First-principles data

PBEsol (partly with r2SCAN force constants) + T-matrix and Boltzmann transport run on 3C-silicon carbide, substitutional Cr on the Si site, neutral charge state, spin moment 2 μB, defect density 1×10²⁰ cm⁻³ (remark: the same calculation in r2SCAN missed its lab check; leaves out scattering by the defect's spin or reorientation; from a small supercell, whose images affect the defect strongly) finished: avg. phonon-defect scattering rate (ΔM only, f = 2 THz) = 0.059 ns⁻¹, avg. phonon-defect scattering rate (ΔM only, f = 3 THz) = 0.36 ns⁻¹, avg. phonon-defect scattering rate (ΔM only, f = 4 THz) = 1.5 ns⁻¹, avg. phonon-defect scattering rate (ΔM only, f = 6 THz) = 19 ns⁻¹, avg. phonon-defect scattering rate (ΔM only, f = 8 THz) = 71 ns⁻¹, avg. phonon-defect scattering rate (ΔM only, f = 12 THz) = 33 ns⁻¹
rev-vdW-DF2//r2SCAN+rVV10 run on Cl/Si(100), coverage 5.1 Cl nm⁻², adsorbed on the clean p(2×2) buckled-dimer reconstruction, reaction HCl(g) → Cl(surface) + 1/2 H2(g), surface area of 1.18 nm² per cell (remark: r2SCAN+rVV10 missed its lab check on metals) finished: mean energy of reaction for building up this coverage from zero = -1.75 eV
r²SCAN run on amorphous Ga2O3, Ga atom (neighbours O at 1.82, 1.86 and 1.93 Å; nearest metal Ga at 2.78 Å; 1.76 Å from the defect) with the most spin in its sphere at an O vacancy (charge +1; the missing O was bonded to 2 Ga; nearest metals Ga at 1.8 Å, Ga at 1.9 Å, Ga at 2.6 Å, Ga at 3.6 Å and Ga at 3.6 Å) (remark: a learned potential made the glass; the structure isn't a minimum in HSE06; this form is never the stable one in HSE06) finished: s contribution to the local spin moment in the PAW sphere = 0.108 electrons, spin-up minus spin-down p occupancy of the atom's PAW sphere = 0.122 electrons, nd↑ − nd↓ in the atom's PAW sphere = 0.003 electrons
transition-state theory on r2SCAN+rVV10 run on amorphous TiO2 with 4.1×10¹⁴ OH/cm², reaction O-H* + Hf(NMe2)4 → O-Hf(NMe2)3* + HNMe2 (Hf(NMe2)4 = tetrakis(dimethylamido)hafnium) at a full inhibitor layer of aniline (bound by aniline + OH* → C6H6N* + H2O; 2.7 per nm²), less one molecule per cell,, 1.46 nm² periodic slab, gas held at 10 Pa (remark: not checked against measurements; from a constrained structure, not a true saddle; one patch of a glass that a learned potential made; with estimated vibrations) finished: Arrhenius activation energy at 250 °C, relative to the adsorbed state = 0.84 eV, log10 of the prefactor of the reaction from the adsorbed state in s⁻¹ at 250 °C = 13.1, log10(k/s⁻¹) from the adsorbed state at 250 °C = 5.0, log kb (base 10, backward reaction, s⁻¹) at 250 °C = -2.1, log10 of the probability of reaction per gas-surface collision at 250 °C = 0.0